| compound | symmetry | system | method | remark | electron affinity χ [eV] |
|---|---|---|---|---|---|
| mercury(II) sulfide | P4_2/mnm, No. 136 | (110)-oriented surface, 12.7 Å thick | LDA | - | 5.3 |
| La2CoAlO6 | R-3 | (11-20) surface, 5.4 Å film | EV93 | doubtful | 4.0 |
| Cd3 Hg1 Mg1 Te5 | Cm, No. 8 | (010)-oriented surface, 4.6 Å thick | r2SCAN | - | 3.3 |
| Cd2 Pb1 S1 Te2 | P3m1, No. 156 | (11-20)-oriented surface, 9.3 Å thick | r2SCAN | - | 3.4 |
| Hg1 Pb1 Sr1 | P6_3mc, No. 186 | (11-20)-oriented surface, 10.0 Å thick | rev-vdW-DF2 | - | 3.5 |
| FrSnTe3 | P-1 | (001) surface, 7.1 Å film | r2SCAN | - | 3.2 |
| dilithium cyanamide | I4/mmm, No. 139 | (100)-oriented surface, 5.5 Å thick | r2SCAN | - | 1.1 |
| Ac1 Na1 Pb2 S4 | I4/mmm, No. 139 | (100)-oriented surface, 5.9 Å thick | BEEF-vdW | - | 2.5 |
| Ca1 Ge1 Mg1 | Pnma, No. 62 | (001)-oriented surface, 4.1 Å thick | LDA | - | 2.2 |
| Pb4 Sn1 Te5 | I4/mmm, No. 139 | (100)-oriented surface, 9.1 Å thick | LDA | - | 4.2 |
| scheelite-type SrZnF4 | - | (001)-oriented surface, 8.7 Å thick | LDA | - | 3.6 |
| Be2 P4 Si1 Sn1 | I-4, No. 82 | (100)-oriented surface, 13.1 Å thick | r²SCAN+rVV10 | - | 5.1 |
| Ag2 K1 P1 Se4 | I-42m, No. 121 | (100)-oriented surface, 13.7 Å thick | HSE06 | - | 3.4 |
| Pb3 Se1 Sn2 Te4 | Imm2, No. 44 | (100)-oriented surface, 8.9 Å thick | HISS | - | 3.8 |
| HfSi2C3 | Imm2 | (100) surface, 9.6 Å film | r2SCAN | - | 3.2 |
| molybdenum(VI) nitride trichloride | P-1, No. 2 | 2D sheet, thickness of 2 layers | HISS | - | 5.9 |